Formula, Symmetry, System, Method, Remark, γ_surf [J m-2]
C40 TaSi2, P6422, (10-11) surface, r²SCAN, -, 2.0
rutile NbO2, P42/mnm, (110) surface, r²SCAN, -, 1.1
CoNi(001) slab, #51, -, r²SCAN, -, 2.4
Cs2MgHfO4(213) slab, #82, -, r²SCAN, perhaps lowered by a distortion, 0.6
Ga4Sb3As, P-43m, (111) surface, r2SCAN+rVV10, may be polar, 0.9
Na2YSbO(101) slab, #123, -, r²SCAN, -, 0.9
BaPt3Zn2(30-31) slab, #191, -, r2SCAN+rVV10, -, 1.5
Li2Cu5S5(11-2) slab, #5, -, r²SCAN, -, 0.4
Zn9Ga4Te11, Pmm2, (100) surface, r2SCAN+rVV10, -, 0.5
Ag2Ti4O9, P-3c1, (0001) surface, r²SCAN, -, 1.0
Tl2Mg2O5(21-30) slab, #194, -, r²SCAN, -, 0.8
CsTlBr3(221) slab, #225, -, r2SCAN+rVV10, -, 0.2
Mn2NiBe(102) slab, #129, -, r²SCAN, -, 2.1
Sr4Ga11Ge12(100) slab, #223, -, r²SCAN, -, 0.8
Hf2ReB2(211) slab, #127, -, r²SCAN, -, 3.2
Ba8PtHf7O24(10-13) slab, #164, -, r²SCAN, may be polar, 1.2